BiHfZr (No. 107)
functional: DFT (r2SCAN)
a-axis length: 3.778 angstrom
lattice parameter c: 9.750 angstrom
theoretical density: 11.42 g/cc
⟨dNN⟩: 3.113 angstrom
shortest interatomic contact: 3.111 angstrom